Calculated properties

H-transfer step from adsorbed CH₃NH₂ to the Co(0001) surface, CH₃NH₂* → CH₂NH₂* + H*
functional: harmonic transition-state theory on optB88-vdW//rev-vdW-DF2
remark: the same calculation in rev-vdW-DF2 missed its lab check on barriers
decadic logarithm of the forward rate coefficient in s⁻¹ at 200 °C: 3.0
decadic logarithm of the forward rate coefficient in s⁻¹ at 300 °C: 4.6
decadic logarithm of the forward rate coefficient in s⁻¹ at 400 °C: 5.8
log10 of the reverse reaction rate per site in s⁻¹ at unit coverages and 300 °C: 5.5
log10 γ at 300 °C, γ = reaction probability per gas-surface collision: -3.1

h-BN-like AlN with 16.7% In substitution on the cation sublattice, layers constrained to be planar, σ = 0, single SQS configuration, Al₄₀In₈N₄₈
functional: r²SCAN+rVV10
remark: not checked against measurements
E − E_wz: 312.3 meV per formula unit

ScRuSi (Pnma), r2SCAN-relaxed structure, b < a < c
functional: r²SCAN + SOC + Boltzmann transport with a constant mean free path
remark: the same calculation in r2SCAN missed its lab check; so anisotropic that a polycrystal's value can lie far from the mean
low-field ordinary Hall constant at 295 K for a field applied along the a direction (positive if hole-like): 3.37 ×10⁻¹⁰ m³/C
ordinary Hall effect (OHE) coefficient in a weak b-axis magnetic field at 295 K (negative for electrons): 4.21 ×10⁻¹⁰ m³/C
low-field ordinary Hall coeff. (295 K, B ∥ c, n-type negative): 4.65 ×10⁻¹⁰ m³/C
orientation-averaged normal Hall coefficient at 295 K (low field, negative for n-type conduction): 4.08 ×10⁻¹⁰ m³/C

HCl on am-Ta₂O₅ with a surface OH concentration of 4.7×10¹⁴ cm⁻², undissociated, 0.79 molecules/nm²
functional: r²SCAN+rVV10
remark: one small patch, and a learned potential made the glass; the surface is metastable, as it has a lower form; at best metastable, as a reacted form is lower in r2SCAN+rVV10
d_min(H···O) for Cl-H···O hydrogen bonds donated by the adsorbate: 1.77 Å
largest Cl-H bond length change, adsorbed minus free molecule: 0.039 Å

In-Ga-Zn oxide (amorphous, 2:1:1 metal atomic ratio), Zn atom (bonded to 4 O; 3.44 Å from the defect) at an O vacancy holding one H (charge -1; as H on metal; the missing O was bonded to 1 Ga and 2 Zn; nearest metals Zn at 1.6 Å, Ga at 1.6 Å, Zn at 2.2 Å, Zn at 2.6 Å and In at 3.3 Å)
functional: HSE06 on r²SCAN geometries
remark: such values missed their lab check; a learned potential made the glass; the structure isn't a minimum in HSE06; it may ionize in a larger cell; metals trap two of the electrons, and in HSE06 such forms are almost never as stable as charge +1
⁶⁷Zn quadrupolar coupling constant C_Q: -10.9 MHz

C (Fd-3m), boron–silicon complex (B_C–Si_C), lowest formation energy configuration for each q
functional: HSE06
relaxation volume in charge state 0: 10.2 Å3
dE_f/dε for biaxial strain in the (001) plane, tension positive, q = 0: -529 meV/%
rate of change of the formation energy with uniaxial-stress tensile strain along [110], q = 0, lowest value over orientations: -300 meV/%
dE_f/dε for uniaxial stress ∥ [110] (ε > 0 in tension, q = 0, max. over orientations): -224 meV/%

gaseous PMe3, name: trimethylphosphine
functional: binary-encounter-Bethe (BEB) theory on Hartree-Fock orbitals with an ωB97M-V threshold
remark: not checked against measurements
peak electron-impact total ionization cross section (TICS): 12.6 Å²
energy of the electron-impact ionisation cross-section maximum: 69 eV

an O vacancy near the interface of amorphous HfO2 on amorphous In2O3, 0.6 Å into the amorphous In2O3 from interface 1, total charge +1, reaction: H in the O vacancy → the vacancy + H on a nearby anion
functional: HSE06
remark: one path at one site in one model; an end point may not be fully relaxed; not checked against measurements
forward activation energy: 1.17 eV

gaseous MgF(OH), name: fluoro(hydroxo)magnesium
functional: CCSD(T)//ωB97X-D3(BJ)
remark: not checked against measurements
IE_v: 11.36 eV
adiabatic ionization potential: 10.88 eV
vertical electron affinity: 0.14 eV
electron affinity E(optimized neutral) − E(optimized anion): 0.47 eV
vertical detachment energy of the anion: 1.08 eV

the reaction CF3C(O)O* → CF2C(O)O* + F* on Ir(111)
functional: rev-vdW-DF2
remark: not checked against measurements
reaction energy with each species adsorbed separately: 0.48 eV

copper incorporated at one Al lattice site 5.8 Å beneath the RuAl(100) surface (Al-terminated)
functional: r²SCAN+rVV10 on rescaled rev-vdW-DF2 geometries
remark: the same calculation in rev-vdW-DF2 missed its lab check on pure metals
substitution energy of Cu for Al relative to bulk Cu and bulk Al: 2.49 eV

F in hcp Ru at the symmetric tilt grain boundary with boundary plane (11-22) and rotation axis [1-100], solute coverage of one atom per 0.95 nm²
functional: r2SCAN
remark: this method missed its lab check
E_seg,min (from a bulk Ru substitutional site, negative if bound): -0.98 eV

amorphous InGaZnO₄ (a-InGaZnO₄), O atom (bonded to 1 In, 1 Ga and 2 Zn; to 2 In, 1 Ga and 1 Zn without the defect; 2.98 Å from the defect) at interstitial H (charge -1; as H on metal; nearest metals Zn at 1.6 Å, In at 2.0 Å, Zn at 2.5 Å, Zn at 2.5 Å and Ga at 3.0 Å)
functional: HSE06 on r²SCAN geometries
remark: such values missed their lab check; a learned potential made the glass; usually not the lowest form at this charge
¹⁷O quadrupole coupling constant (C_Q): -2.43 MHz

OH-terminated α-cristobalite SiO₂(101), 4.9 single SiOH/nm², reaction O-SiH(NMe2)2* → O-SiH2(NMe2)* + MeN=CH2 (β-hydride elimination; following O-H* + SiH(NMe2)3 → O-SiH(NMe2)2* + HNMe2; the grafted Si is bonded to one O of the surface), surface cell area 1.63 nm²
functional: ωB97M-V//r²SCAN+rVV10
remark: not checked against measurements
energy change of reaction, final state = separated products: 2.25 eV
reaction energy to separated products at the most favorable site found: 2.08 eV
reaction energy with products still adsorbed: 1.63 eV
energy needed to release the adsorbed product into the gas phase: 0.61 eV

wurtzite GaN (P6₃mc), gallium antisite on the nitrogen site (Ga_N), total magnetic moment 0 μB for q = +4 and 1 μB for q = +3
functional: HSE06
remark: one charge is never the lowest (negative U); such barriers missed their lab check, and real ones can be far lower
activation barrier for capture of an electron at charge +4, Marcus model: 0.76 eV
classical barrier to hole trapping by the defect in charge state +3, from configuration-coordinate curves: 0.05 eV
hole capture barrier from Marcus theory (initial charge state +3): 0.03 eV

beta-Si₃N₄, interstitial hydrogen atom (Hᵢ), M_tot = 0 μ_B at q = +1, M_tot = 1 μ_B at q = 0, metastable state at q = 0
functional: DD-r²SCAN
remark: one charge is never the lowest (negative U); from an extrapolated curve; such barriers missed their lab check, and real ones can be far lower
ΔE_b for electron capture, q = +1 (classical, from potential energy curves along the configuration coordinate): 0.00 eV
activation barrier for capture of an electron at charge +1, Marcus model: 0.04 eV

fourth intermediate in the aqueous cleavage of the Si-N bond of Si(NHSiH3)3-NH2 (a cluster model of silicon nitride) by water (helped by H3PO4), 3 further explicit waters, etchant at 1 mol/L, associative path; at this point: adduct
functional: B3LYP-D4/C-PCM
length of the Si–N bond to the leaving group: 1.992 Å

In-Ga-Zn oxide (amorphous, 4:1:1 metal atomic ratio), O atom (bonded to 2 In and 2 Zn; 3.40 Å from the defect) at interstitial H (charge -1; as a hydroxyl; nearest metals Zn at 2.3 Å, Ga at 2.5 Å, In at 2.5 Å, Zn at 2.7 Å and Ga at 2.8 Å)
functional: r2SCAN
remark: not checked against measurements; a learned potential made the glass; it may ionize in a larger cell; metals trap two of the electrons, and in HSE06 such forms are almost never as stable as charge +1; without the cell's charged background, about 0.2 eV higher per unit of positive charge; with the core hole its sign may differ
initial-state oxygen 1s core-electron binding energy minus its mean value in the film without defects: -0.24 eV
defect-induced initial-state shift in the O 1s binding energy of the same atom: -0.28 eV

amorphous oxide of In and Zn in the atomic ratio 1:2, H atom (neighbours Zn at 1.83 Å (which has 3 O), In at 1.95 Å (4 O), In at 2.16 Å (5 O); nearest O at 2.72 and 2.75 Å) at an O vacancy holding one H (charge +1; as H on metal; the missing O was bonded to 2 In and 2 Zn; nearest metals Zn at 1.9 Å, In at 2.1 Å, In at 2.3 Å, Zn at 2.9 Å and Zn at 3.5 Å)
functional: HSE06 on r²SCAN geometries
remark: such values missed their lab check, which had only other elements; a learned potential made the glass; the sign means little, as η is near 1
C_Q (e²qQ/h) of ²H: 0.034 MHz
electric field gradient asymmetry parameter: 0.93

CoAl (Pm-3m), interstitial boron atom (Bᵢ), minimum-energy position, 2 Co and 4 Al around B, α-B (rhombohedral) as the reservoir
functional: PBEsol on rescaled r²SCAN geometries
remark: not checked against measurements; run without spin, though r2SCAN would give the crystal moments
dissolution energy neglecting zero-point vibrations: 3.21 eV

asymmetric Σ3 [1-10] tilt grain boundary with (55-7)/(-1-13) boundary planes in fcc Au
functional: PBEsol + Landauer transport
remark: the same calculation in r2SCAN missed its lab check; a lower structure may exist; may depend on the cell's size
resistance–area product (RA): 0.259 fΩ m²
mean probability of electron backscattering into the (55-7) grain for incidence from that grain: 16.9 %
mean probability of electron backscattering into the (-1-13) grain for incidence from that grain: 19.6 %
areal Landauer conductance: 0.7042 ×10¹⁵ S/m²

amorphous oxide of In and Ga in the atomic ratio 1:2, In atom (neighbours O at 2.10, 2.11, 2.12, 2.14 and 2.15 Å; nearest metal Ga at 2.93 Å; 4.26 Å from the defect) at an O vacancy holding two H (charge +1; as two H on metals; the missing O was bonded to 1 In and 2 Ga; nearest metals Ga at 1.8 Å, In at 2.4 Å, In at 3.1 Å, Ga at 3.3 Å and Ga at 3.4 Å)
functional: HSE06 on r²SCAN geometries
remark: a learned potential made the glass; this method's Ga and In couplings were 30 to 70% too small in two measured radicals; the isotropic part lacks core polarization; this form is never the stable one in HSE06
¹¹⁵In isotropic hyperfine coupling constant: 16.0 MHz
principal ¹¹⁵In hyperfine coupling constant of least magnitude: 14.5 MHz
¹¹⁵In hyperfine interaction along the principal axis of second-strongest coupling: 14.5 MHz
¹¹⁵In hyperfine coupling tensor principal component (largest in magnitude): 18.9 MHz

gas-phase reaction [Ba(OMe)2]2 → 2 Ba(OMe)2
functional: ωB97M-V//PBE0-D3(BJ)
remark: not checked against measurements
enthalpy change of dissociation at 298 K: 204.5 kJ/mol
reaction Gibbs free energy at 298 K and 1 bar: 143 kJ/mol
reaction Gibbs free energy at 500 K and 1 bar: 99 kJ/mol
reaction Gibbs free energy at 700 K and 1 bar: 55 kJ/mol

amorphous oxide of In and Zn in the atomic ratio 1:3, interstitial H (charge 0; as H on metal; nearest metals Zn at 1.7 Å, Zn at 2.0 Å, Zn at 2.2 Å, Zn at 2.7 Å and Zn at 2.8 Å)
functional: HSE06 on r²SCAN geometries
remark: not checked against measurements; a learned potential made the glass; the structure isn't a minimum in HSE06; this form is never the stable one in HSE06
standard deviation σ of the entire In, Ga and H hyperfine pattern in ESR: 16.9 mT
standard deviation of the complete electron paramagnetic resonance line shape from hyperfine coupling to all indium, gallium and hydrogen nuclei but the single largest contributor: 5.0 mT
spin delocalization (participation ratio, fraction of the ~150-atom cell): 0.041